Crystal, System, Theory, Remark, ΔE‡ relative to the separated reactants [eV], Energy barrier with respect to the adsorbed state [eV], "ΔE_TS, inhibited minus uninhibited surface, each at its best site [eV]"
clean Ru(0001) surface, "reaction HfCp(NMe2)3 → Hf(C5H5)(NMe2)2* + NMe2* (HfCp(NMe2)3 = (cyclopentadienyl)tris(dimethylamido)hafnium) at a full inhibitor layer of hexanethiol (bound by HexSH → C6H13S* + ½ H2; 5.7 per nm²), 1.57 nm² cell", rev-vdW-DF2//r2SCAN+rVV10, "not checked against measurements; a structure isn't fully relaxed; a surface atom is drawn up, over an unknown barrier; from a constrained structure, not a true saddle; the inhibitors move aside, over an unknown barrier", 6.76, 7.17, 8.54